Simulation summary

Crystal	Symmetry	Case	Theory	Result
YZr2N3	I4/mmm	-	DFT (r2SCAN)	net spin moment 0.00 Bohr magnetons per atom
calcium iridium silicide (CaIrSi)	Pnma, No. 62	spin-orbit: if heavy	the bands' velocities (r2SCAN, with PBEsol's spin-orbit correction)	plasma frequency ωp (r²SCAN, with any spin-orbit correction) 3.02 eV
Ti2CN	P4/mmm	-	DFT (r2SCAN)	net spin moment 0.00 Bohr magnetons per atom
Sn₂La₂O₅S₂	I4/mmm, No. 139	-	hybrid DFT (HSE06)	calculated Eg^dir 1.67 eV; calculated SOC-corrected band gap 1.59 eV